Formula & Case & Theory & Remark & ⁷³Ge quadrupolar coupling constant [MHz] \\
\hline
rutile GeO$_{2}$ & platinum-for-germanium substitution, charge +1, spin 1/2, about D2h symmetry, nucleus: Ge with 6 O at 1.85 to 1.92 Å, 2.94 Å from the atom with the most spin, mean of 2 alike & DD-PBE0 on HSE06 geometries & the sign means little, as η is near 1 & 20.7 \\